First-principles data

amorphous InGaZnO4 (cooled at 3 K/ps), O atom (neighbours Ga at 1.84 Å (which has 4 O), Ga at 1.91 Å (5 O), Zn at 2.09 Å (4 O), In at 2.65 Å (6 O); 2.54 Å from the defect) at interstitial H (charge -1; as H on metal; nearest metals Zn at 1.8 Å, Zn at 2.0 Å, Ga at 2.0 Å, Ga at 2.8 Å and Zn at 3.1 Å) | HSE06 on r2SCAN geometries (remark: such values missed their lab check; a learned potential made the glass; usually not the lowest form at this charge) | ¹⁷O C_Q -3.53 MHz | asymmetry parameter of the nuclear quadrupole interaction 0.76